Calculated properties

MoOCl4* dissociation to MoCl4* + O* on Al/Mo(321) with 5.4 Al atoms/nm², 1.11 nm² cell | optB88-vdW//rev-vdW-DF2 (remark: the same calculation in rev-vdW-DF2 missed its lab check on clean surfaces' barriers) | apparent activation energy relative to the gas-phase reactant: -4.86 eV
N2H4* → 2 NH2* step on the Ru(10-15) surface at an EtCp precoverage of 1.8 per nm², 1.69 nm² cell | RPBE//rev-vdW-DF2 (remark: any barrier to entering the layer is left out) | apparent activation energy relative to the gas-phase reactant: -0.35 eV
reaction Rh(acac)3* → Rh(acac)2* + acac* on Rh(111) precovered with 5.7 CO per nm², 1.57 nm² cell, acac: acetylacetonate | rev-vdW-DF2 (remark: this method missed its lab check on clean surfaces' barriers; the saddle has no imaginary mode on a rigid slab; any barrier to entering the layer is left out; DFT didn't follow the whole path) | apparent activation energy relative to the gas-phase reactant: -1.04 eV
(CH3)3CNH2* → CH3C(CH2)(CH3)NH2* + H* on Ir(111) with 2.5 Me-amd per nm², 1.61 nm² cell, Me-amd: N,N'-dimethylacetamidinate | optB88-vdW//rev-vdW-DF2 (remark: the same calculation in rev-vdW-DF2 missed its lab check on clean surfaces' barriers; any barrier to entering the layer is left out) | apparent activation energy relative to the gas-phase reactant: -0.25 eV
reaction AlH3(N(CH3)3)* → AlH3* + N(CH3)3* on Al-terminated Al3Ti(110) precovered with 7.1 Br per nm², 1.4 nm² cell | RPBE//rev-vdW-DF2 (remark: the surface itself rearranges; the layer rearranges into a lower form than its reference; the search may have missed a lower arrangement of the layer; may include a further rebuilding of the surface; only an estimate, as no saddle converged) | apparent activation energy relative to the gas-phase reactant: 1.44 eV | transition-state energy relative to that on the clean surface, both referenced to the gas phase: 1.61 eV